The reaction NH2* → NH* + H* (decomposition of an adsorbed fragment; the group's H moves to a surface C atom that is two bonds from its site) at two neighbouring atoms of a step's edge (C-NH2 and bare C) on 4H-SiC(0001) with single-bilayer steps and hydrogen passivation everywhere but the reaction site (2.62 nm² cell) was studied in RPBE//r²SCAN+rVV10 (remark: not checked against measurements; the reference surface relaxed to a lower form), where its energy change of the reaction equals -0.36 eV.
Within PBEsol on r²SCAN geometries, an excess Sr atom in non-crystalline SiO$_2$ (charge +2, Fermi level at mid-gap, mean over cells' lowest sites) (remark: not checked against measurements; a learned potential made the glass) is found to have a heat of solution relative to bulk Sr of -2.29 eV and a solution energy relative to a free Sr atom of -4.10 eV.
L21 Cu$_2$HfAl (r2SCAN structure) was studied in HSE06 + Boltzmann transport with a constant mean free path (remark: the same calculation in r2SCAN missed its lab check), where its 1/(e·abs(mean R$_H$)) at 295 K equals 3.04 ×10²² cm⁻³ and its Hall mobility at 295 K divided by the mean free path in nm equals 1.73 cm²/Vs.
gaseous SiHMe3 (name: trimethylsilane) was studied in binary-encounter-Bethe (BEB) theory on Hartree-Fock orbitals with an ωB97M-V threshold (remark: not checked against measurements), where its total electron ionization (EI) cross-section maximum equals 12.6 Å² and its electron energy at the ionization cross section maximum equals 70 eV.
Within DLPNO-CCSD(T)/CBS//B3LYP-D4 plus ωB97M-V/SMD solvation, the aqueous Si-Si cleavage reaction between HF and the SiH$_2$(OH)-SiH$_2$SiH$_3$ cluster model of silicon (3 further explicit waters, etchant at 1 mol/L, associative path) (remark: this method missed its lab check) is found to have a Gibbs free energy of association of the separated reactants into the reactant complex at 25 °C of 25.7 kJ mol⁻¹, a ΔG‡(TS1) vs. separated reactants (Si–F formation + H transfer, 25 °C) of 68.0 kJ mol⁻¹, a free-energy difference at 25 °C (first intermediate, an adduct, minus separated reactants) of 59.1 kJ mol⁻¹, a G(TS2) − G(separated reactants) for the Si–Si bond-breaking step at 25 °C of 86.7 kJ mol⁻¹, a ΔG(separated reactants → Int2) at 25 °C, with the bond cleaved and a new substituent on the central atom of 70.4 kJ mol⁻¹ and a relative free energy of the product complex (PC) at 25 °C, with the sum of the isolated reactants set to zero of -93.5 kJ mol⁻¹.
Within ωB97M-V//ωB97X-D3(BJ), the gas-phase dissociative ionization e⁻ + AsH2Et → AsHEt + H⁺ + 2 e⁻ (remark: not checked against measurements) is found to have a 0 K thermochemical threshold energy of 16.54 eV.
Within DLPNO-CCSD(T)/CBS//B3LYP-D4 plus ωB97M-V/SMD solvation, acidic Si–C hydrolysis (cluster: Si(OH)F$_2$-CH$_3$, model for: low-k SiCOH, etchant: aq. H$_3$O⁺) (3 further explicit waters, etchant at 1 mol/L, associative path) (remark: this method missed its lab check; in ωB97M-V/SMD it lies below a neighboring minimum, so is no barrier from that side; probably too high, as the hydronium must stay beside the bond) is found to have a ΔG‡(TS1) vs. separated reactants (Si–O formation + H transfer, 25 °C) of 73.2 kJ mol⁻¹.
Within transition-state theory on r²SCAN+rVV10, the reaction O-H* + Hf(NMe2)4 → O-Hf(NMe2)3* + HNMe2 (first ligand exchange) on hydroxylated MgO (111) surface carrying 13.1 bridging OH per square nanometre (0.91 nm² cell) (remark: this method missed its lab check on barriers; crowded by its periodic images) is found to have a log10 k$_{ads}$→TS (k in s⁻¹) at 100 °C of 9.0, a log10 k$_{ads}$→TS (k in s⁻¹) at 200 °C of 9.7, a log10 k$_{ads}$→TS (k in s⁻¹) at 300 °C of 10.1 and a log10 k$_{ads}$→TS (k in s⁻¹) at 400 °C of 10.4.